crystal	space group	case	theory	result
HfVF6	Fm-3m	-	r²SCAN	density 4.25 g/cm3; ΔE vs. competing phases 0 meV/atom; atomization energy per atom 5.73 eV per atom
CsVF3	P63/mmc	-	r²SCAN+U	shear modulus 31 GPa; Young's modulus of elasticity 80 GPa
aluminum phosphate (AlPO4)	Cmcm	(112) face	r²SCAN	ionization energy 8.13 eV
GaHfN2	Pm	-	r²SCAN	density 9.53 g/cm3; ΔE vs. competing phases 55 meV/atom; atomization energy per atom 5.95 eV per atom; N(EF) 0.11 per eV per atom
Sn2Si	P63/mcm	-	r²SCAN	volume per atom 29.5 Å³/atom
trimanganese silicide (Mn3Si)	P63/mmc	(30-31) face	r²SCAN	E_vac − EF 4.22 eV
ReMnC	P63mc	-	r²SCAN	density 13.48 g/cm3; ΔE vs. competing phases 198 meV/atom; atomization energy per atom 6.01 eV per atom; N(EF) 0.32 per eV per atom
Na3BiNi2O6	C2/m	-	r²SCAN+U	magnetization M 0.00 Bohr magnetons per atom
AgZn2F6	P42/mnm	-	HSE	calculated direct gap Eg^dir 2.55 eV
LiLa4ScTiO10	P21	-	r²SCAN	volume per atom 13.3 Å³/atom
YMgAuO3	R-3m	-	r²SCAN	density 6.70 g/cm3; ΔE vs. competing phases 83 meV/atom; atomization energy per atom 5.54 eV per atom
LaMn2SiC	Cmcm	-	r²SCAN	bulk modulus K 94 GPa